- Ga2SnS [I-42d]: PET-MAD-S 1.6 (machine-learned potential) volume 25.2 Å³/atom
- GaAlAsBi [Pmc2_1]: DFT (PBEsol) energy of formation -0.09 eV/atom